Calculated properties

At the MS2 level, a film with its surfaces parallel to the (010) planes of TiGeSi (approximately 8 Å thick, indexed in the unit cell of the ordered structure) shows a mean density of states in a window of roughly ±0.2 eV centred on EF of 0.505 states/eV per atom.